Computed values

At the WC level, tetragonal TiSb2 (space group I4/mcm, No. 140) shows an electronic DOS in a window of about ±0.2 eV centered on the Fermi energy of 0.324 states/eV per atom.
According to PET-OMat-S (machine-learned potential), the (001) surface of MgTe (space group Fm-3m) (14.9 Å film) has a specific surface energy of 0.24 J/m^2.
According to PBE, a (11-20)-oriented trigonal ordered Ga0.5Al0.5P surface (space group P3m1, No. 156) (thickness t = 5.8 Å) has a mean nearest-neighbor separation of 2.347 Å, a distance between the top and bottom atomic planes of the slab of 4.257 Å and a shortest nearest-neighbor distance of 2.314 Å.
According to PET-OMat-S (machine-learned potential), a (0 0 1)-oriented rocksalt CsI surface (thickness t = 11.7 Å) has a specific surface energy of 0.06 J/m^2.
At the PBE+D3(BJ) level, a 2D sheet of orthorhombic ReMoSe4 (space group Pmma, No. 51) (2 layers thick) shows a work function Φ of 4.20 eV.
At the PBEsol level, a thin (110)-oriented layer of CuGa2 (approx. thickness 10 Å, Pt instead of the outermost Ga) shows a work function Φ of 5.09 eV.
Experiment gives C (Fd-3m) a band gap of 5.5 eV (diamond, bulk). According to rSCAN, diamond (C) has a calculated band gap of 4.37 eV.
At the PW91 level, a (1 0 0)-oriented monoclinic ordered Ga0.4Al0.6Sb surface (space group C2, No. 5) (thickness t = 19.4 Å) shows an electron affinity of 3.92 eV.